compound & symmetry & functional & result \\
\hline
SnGeS3 & P21/c & rVV10 & average nearest-neighbor distance for sulfur atoms 2.257 Å \\
Li2Sb2Se3S & Pm & PBE & average nearest-neighbor distance for sulfur atoms 2.533 Å; average nearest-neighbor distance for selenium atoms 2.583 Å \\
Na6ZnSe2S2 & Cmc21 & r2SCAN & average nearest-neighbor distance for sulfur atoms 2.344 Å \\
K4Se5S & Cm & PBEsol & average nearest-neighbor distance for sulfur atoms 2.270 Å; average nearest-neighbor distance for selenium atoms 2.352 Å \\
Sb4Se3S3 & Pmn21 & PBE+D3(BJ) & average nearest-neighbor distance for sulfur atoms 2.548 Å \\
NbS2Br2 & C2/m & PBE+D3(BJ) & average nearest-neighbor distance for sulfur atoms 2.023 Å \\
Tl3AsSeS2 & Cm & PBE & average nearest-neighbor distance for sulfur atoms 2.274 Å; average nearest-neighbor distance for selenium atoms 2.449 Å \\
SnSi2S5O & P1 & PBEsol & average nearest-neighbor distance for sulfur atoms 2.132 Å \\
Ag2P2TeS5 & Cm & PBE & average nearest-neighbor distance for sulfur atoms 2.062 Å; average nearest-neighbor distance for tellurium atoms 2.466 Å \\